Compound & Symmetry & Theory & EFG tensor eigenvalue Vzz for Ir [×10²¹ V/m²] & Asymmetry parameter of the electric field gradient at Ir & Ir NQCC (absolute value) [MHz] & Frequency of the uppermost Ir NQR line [MHz] \\
\hline
orthorhombic Sr₂IrCuAl₄ & Amm2 & DFT (r2SCAN) & 21.8 & 0.11 & 429 & 215 \\